## Ga2CrTe4 [P-3m1, trigonal]
r2SCAN+rVV10 results
density of states at the Fermi energy: 0.35 per eV per atom

## Y3ZrZn2 [P4/mmm, tetragonal]
r2SCAN results
largest local spin moment inside an integration sphere: 0.75 μB

## MgNbFe4 [F-43m, cubic]
r2SCAN results
Mg-site Vzz: 0.00 ×10²¹ V/m²
Nb-site Vzz: 0.00 ×10²¹ V/m²
Fe-site Vzz: -7.82 ×10²¹ V/m²
EFG asymmetry parameter η at the Fe site: 0.00

## LaNp4O12 [C2/m, monoclinic]
r2SCAN results
volume magnetization μ0M: 0.28 T
spin polarization at the Fermi level: 100 %

## Mg3Rh3Ga [Cmmm, orthorhombic]
r2SCAN results
V/N: 16.2 Å³ per atom

## CsNaRu2O8 [C2/m, monoclinic]
r2SCAN results
magnetization M: 0.00 μ_B/atom

## Zr3GaP [Cmcm, orthorhombic]
r2SCAN results
400–700 nm absorption cross section per volume of a sphere in water in the small-particle limit: 16 μm²/μm³
700–1350 nm absorption cross section per volume of a sphere in water in the small-particle limit: 6.1 μm²/μm³

## MoSi2-type Ti2Zn
r2SCAN results
bulk modulus K: 122 GPa